Computed values

compound	space group	system	method	calculated band gap [eV]
Ti4CrAlN2	P-6m2	-	DFT-HSE06	0.00
Bi2 La1 Y1 (11-20)	R-3m, rhombohedral	6.8 Å film	DFT-r2SCAN	0.00
Au1 Co1 F6	P-1, triclinic	2D form, 3 layers	PBEsol+DMFT	1.35
Pd8 Pt1	I4/mmm, tetragonal	-	DFT-PBEsol	0.00
Gd1 Pt2 Si2 (100)	P4/nmm, tetragonal	4.2 Å film	HSEsol	0.00
Ga1 Hg2 Na1 O4	I-42m, tetragonal	-	DFT-r2SCAN	0.33
Cu2 Hf1 Mg2 O8 Si1	C2/m, monoclinic	-	DFT-HSE06	2.53
Ba2VS4	I4/mmm	(001) surface, 15.6 Å film	DFT-HSE06	0.00